Calculations on triclinic ordered Sn0.5Ge0.5Se0.875S0.125 (P1) with r2SCAN+rVV10 yield a formation energy of -0.35 eV/atom.